Computed values

Calculations on an O atom (bonded to 4 In; 3.45 Å from the defect) at an O vacancy (charge 0; the missing O was bonded to 3 In; nearest metals In at 1.6 Å, In at 2.2 Å, In at 2.6 Å, In at 2.8 Å and Ga at 3.0 Å) in amorphous In-Ga oxide (In:Ga = 3:1) with r²SCAN (remark: such values missed their lab check; a learned potential made the glass) yield a quadrupole coupling C_Q of ¹⁷O of -1.33 MHz and a field-gradient asymmetry η of 0.81.
With HSE06 (partly with r²SCAN force constants) + T-matrix and Boltzmann transport, we obtain for Sr on Si's site in diamond cubic Si in Fd-3m (charge +1, 1 unpaired electron, Sr relaxed off the site, no free-carrier scattering, 1e20 defects/cm³) (remark: the same calculation in r2SCAN missed its lab check on dopants that give free carriers; leaves out scattering by the defect's spin or reorientation; rough, as its spin state depends on the k-points; rough, as an atom is too loosely held to be harmonic) a lattice thermal conductivity at 300 K (with only the defect's mass change) of 97.1 W/(m K) and a lattice thermal conductivity at 300 K (with only the defect's force-constant change) of 59.6 W/(m K).
With DD-PBE0 on HSE06 geometries, we obtain for substitutional titanium on the hafnium site paired with an oxygen vacancy in HfSiO4 in I41/amd (charge -1, spin 1/2, about Cs symmetry, nucleus: Hf with 7 O at 2.09 to 2.27 Å, 3.63 Å from the atom with the most spin) (remark: hardly checked against measurements for such a metal; the isotropic part lacks core polarization) an isotropic ¹⁷⁷Hf hyperfine coupling a of -1.59 MHz and an axial ¹⁷⁷Hf hyperfine coupling b (A∥ = a + 2b) of -0.08 MHz.
With r²SCAN, we obtain for TiO2 in P42/mnm (rutile-type, tension parallel to [001] (other stress components fully relaxed)) (remark: past the first instability in r2SCAN) a volume change (at 1% tensile strain) of 0.3 %, a volume change (at 2.5% tensile strain) of 0.8 %, a volume change (at 5% tensile strain) of 1.5 %, a volume change (at 7.5% tensile strain) of 2.3 %, a volume change (at 10% tensile strain) of 3.0 % and a volume change (at 12.5% tensile strain) of 3.9 %.
Calculations on SiH3SiHSiH3 on silicon-terminated tetragonal MoSi2(112) with a pre-existing C6H6 coverage of 1.8 per nm² (periodic surface cell of 1.65 square nanometres) with optB88-vdW//rev-vdW-DF2 (remark: the same calculation in rev-vdW-DF2 missed its lab check on clean surfaces; the clean surface's cell may differ in width) yield a change in adsorption energy from the clean surface (positive if weaker) of 0.08 eV.
Calculations on MoO2I2* → MoOI2* + O* on Mo(321) already carrying 10.8 × 10¹⁴ H adatoms/cm² (periodic surface cell of 1.11 square nanometres) with harmonic transition-state theory on r²SCAN+rVV10//rev-vdW-DF2 (remark: the same calculation in rev-vdW-DF2 missed its lab check on clean surfaces' barriers; the layer rearranges into a higher form than its reference, and a lower one may exist; may be too fast, as any rise to the separated fragments isn't counted) yield a log10 of the reaction probability per collision from the gas (300 °C, if the layer doesn't block it) of 0.0.
Calculations on substitutional iridium on the zinc site in Zn4SeS3 in P-43m (alloy with ordered site occupancies) with DD-RSH-CAM (remark: spin-orbit coupling matters here, and is left out; less sure for a partly filled d or f shell) yield a transition level above valence band (+2/+1) of 0.52 eV, a transition level below conduction band (+2/+1) of 3.18 eV, a transition level above valence band (+1/0) of 1.12 eV, a transition level below conduction band (+1/0) of 2.59 eV, a transition level above valence band (0/-1) of 2.84 eV and a transition level below conduction band (0/-1) of 0.87 eV.
Calculations on the surface reaction cyclo[C(O)CHCHCHCHCH](ads) → cyclo[CCHCHCHCHCH](ads) + O(ads) on Rh(100) with harmonic transition-state theory on optB88-vdW//rev-vdW-DF2 (remark: the same calculation in rev-vdW-DF2 missed its lab check on barriers) yield a log10 of the forward rate constant in s⁻¹ (200 °C) of -3.2, a log10 of the forward rate constant in s⁻¹ (300 °C) of -0.4, a log10 of the forward rate constant in s⁻¹ (400 °C) of 1.6 and a log10 of the backward rate constant in s⁻¹ (300 °C, per site at unit coverages) of 4.7.
Calculations on SiH3SiH2SiH2 adsorbed on Ni/Si-terminated NiSi(111) precovered with 6.9 Cl per nm² (1.16 nm² cell) with rev-vdW-DF2 (remark: this method missed its lab check on clean surfaces) yield a formation energy (against SiH4(g) and H2(g)) of -0.58 eV and a change in adsorption energy from the clean surface (positive if weaker) of 0.48 eV.
With LC-ωPBE-D3(BJ)/SMD//B3LYP-D4, we obtain for the aqueous cleavage of the Si-Br bond of Si(SiH3)3-Br (a cluster model of silicon after a halogen's etch) by F⁻ (2 further explicit waters, etchant at 1 mol/L, associative path) (remark: this method missed its lab check; no saddle was found, so a constrained structure stands in for it) a Gibbs energy of the second transition state relative to the separated reactants (Si-Br breaks, 25 °C) of -37.0 kJ/mol.
With B3LYP-D4/C-PCM, we obtain for the second intermediate in the aqueous cleavage of the Si-C bond of SiF3-CH2OH (a cluster model of a low-k film, as made or after a plasma) by F⁻ (3 further explicit waters, etchant at 1 mol/L, associative path; at this point: adduct) a Si-C distance (bond to the leaving group) of 1.928 Å, a Si-O distance (new bond) of 2.012 Å and an angle between the new bond and the bond to the leaving group of 89 degrees.
Calculations on the C-F pair, with C interstitial and F substituting off-center for Ru, in Ru in P63/mmc (supercell, N_sites = 96) with r²SCAN (remark: not checked against measurements; may include binding to the vacancy beside F; the interaction reaches far, so further shells and periodic images may matter) yield a binding energy (of the most stable configuration found, positive if they attract) of 0.877 eV.
With PBEsol on HSE06 geometries, we obtain for Nb on Zr's site next to interstitial F in monoclinic ZrO2 in P21/c (charge -2, spin 1, about C1 symmetry, nucleus: Zr with 7 O at 2.03 to 2.30 Å, 3.39 Å from the atom with the most spin) a net spin on the atom (in its Voronoi cell) of 0.016 electrons.
Calculations on Cr on Si's site in zinc-blende SiGe in F-43m (an ordered alloy, charge 0, spin 1, about Td symmetry, nucleus: Si with 4 Ge at 2.40 Å, 7.86 Å from the atom with the most spin, mean of 12 alike) with DD-PBE0 on HSE06 geometries (remark: may be spin-contaminated; the isotropic part lacks core polarization) yield an isotropic ²⁹Si hyperfine coupling a of 1.50 MHz and an axial ²⁹Si hyperfine coupling b (A∥ = a + 2b) of 0.56 MHz.
Calculations on the reaction P=O + H2 → P(H)-OH of one molecule with one P=O bond in borophosphosilicate glass (BPSG) with 3 B and 2 P atoms per 14 Si atoms (Si28B6P4O75 cell) (representative site with d(P=O) = 1.45 Å, nearest-neighbour O at 1.45, 1.56, 1.56 and 1.58 Å from the attacked P, =O atom bound to 1 P) with rev-vdW-DF2 on r²SCAN+rVV10 geometries (remark: not checked against measurements; the glass is a bond-switching model) yield an energy of the molecule beside the bond before it reacts (relative to the free gas and the empty glass) of 0.35 eV.
With r²SCAN+rVV10, we obtain for the reaction NH3(g) + CH3* → NH2* + CH4(g) (exchange with a surface group; the molecule's H atom bonds to the surface group's C atom, and the rest of the molecule stays on the surface) at a surface Ga atom on otherwise bare Al0.25Ga0.75N(10-10) (with an H-terminated N neighbour, 1.29 nm² supercell) (remark: not checked against measurements; a higher saddle may lie on the way; one random arrangement of the alloy; the barrier may be largely the molecule's release from another site; the saddle covers only a later part of the step; the saddle covers only part of the step) a reverse barrier (from the adsorbed products) of 0.54 eV.
Calculations on a surface Hf atom (bonded to 4 O, and to Cl of the adsorbate; 0.8 Å below the adsorbate-free surface's top heavy atom) beside reacted Cl2 (split into Cl (on Hf) and Cl (on O)) on bare m-HfO2(001) surface (surface coverage 0.95 nm⁻²) with PBEsol ΔSCF on r²SCAN+rVV10 geometries (remark: its lab check passed, but had no case like this; the surface is metastable, as it has a lower form; other products may be lower; less sure for a transition metal in a compound) yield a core-level Hf 4f7/2 binding-energy shift (relative to the substrate's own line) of -0.03 eV.
Calculations on a substrate-free film of 7 cation planes cut parallel to (100) from a halite-type MgO crystal (Fm-3m) (3×3 cell with bare faces: 1 Ba substituted for Mg, 79 Å² cell, dopants in the central layers) with LDA on r²SCAN+rVV10 geometries (remark: not checked against measurements) yield a solution energy (taking up rock-salt BaO and giving off rock-salt MgO) of 4.855 eV per Ba and a magnitude of the change on doping in the vacuum-level step of 0.00 eV.
Calculations on an O atom (bonded to 2 In and 2 Zn; 1.83 Å from the defect) at interstitial H (charge +1; as a hydroxyl; nearest metals In at 2.6 Å, In at 2.6 Å, In at 2.7 Å, Zn at 2.8 Å and Zn at 2.9 Å) in amorphous oxide of In and Zn in the atomic ratio 2:1 with r²SCAN (remark: such values missed their lab check; a learned potential made the glass) yield a quadrupole coupling C_Q of ¹⁷O of -1.74 MHz and a field-gradient asymmetry η of 0.42.
Calculations on perovskite-type CaTiO3 in which strontium replaces 4 of the calcium atoms and zirconium replaces 4 of the titanium atoms in 8 formula units (single stress-free SQS cell, P1, axes apc ≤ bpc ≤ cpc) with PBEsol on r²SCAN+rVV10 geometries (remark: not checked against measurements) yield a mean Born effective charge of O along a of -2.89 e, a mean Born effective charge of O along b of -2.83 e and a mean Born effective charge of O along c of -2.73 e.
With r²SCAN+rVV10, we obtain for the band of the antisymmetric deformation of CH3 bonded to C (mixed with the antisymmetric deformation of CH3 bonded to N; scissor of CH2 bonded to C and N; 5 modes per cell) at the reacting site before the step (O)2Hf(NEtMe)2* + H2O → (O)2Hf(NEtMe)(OH)* + HNEtMe (earlier: Hf(NEtMe)4 binds at O-H and loses NEtMe as HNEtMe, then the grafted group loses NEtMe as HNEtMe to another O-H) on amorphous SiO2 with 4.1 OH per nm² (1.5 nm² cell) (remark: such values missed their lab check in r2SCAN+rVV10; one small patch, and a learned potential made the glass) a harmonic wavenumber (intensity-weighted mean) of 1488 cm-1 and a harmonic wavenumber with D in place of H of 1068 cm-1.
Calculations on vacancy-compensated Ga-doped Hf0.5Zr0.5O2 in the antipolar Pbca structure, 12.5% Ga on cation sites, 3.12% V_O on O sites (epitaxial constraint: polar phase (001), biaxial strain 0%, orientation of lowest energy for this phase, 1 SQS, Hf14Zr14Ga4O62) with r²SCAN (remark: not checked against measurements) yield an energy relative to the polar Pca21 film of 29.5 meV per formula unit.
Calculations on substitutional arsenic on the nitrogen site paired with substitutional beryllium on the gallium site in GaN (charge 0, spin 1/2, about Cs symmetry, nucleus: Ga with 4 N at 1.94 to 1.95 Å, 4.77 Å from the atom with the most spin, mean of 2 alike) with HSE (remark: the isotropic part lacks core polarization) yield a principal ⁶⁹Ga hyperfine value (smallest in size) of 19.7 MHz, a principal ⁶⁹Ga hyperfine value (middle in size) of 20.5 MHz and a principal ⁶⁹Ga hyperfine value (largest in size) of 35.2 MHz.
Calculations on a shorted capacitor of polar (Pca21) Hf0.5Zr0.5O2 (001) between W(110) electrodes (8 cation planes thick, ordered alloy, bcc W strained to fit the film, abrupt single-domain model, polarization counted from cubic fluorite, with 1/2 O added for each outermost cation at its top interface, polarized toward the top interface) with RPBE on r²SCAN+rVV10 geometries (remark: not checked against measurements) yield a shift of the top interface's electron barrier from the stoichiometric interface's of -0.53 eV.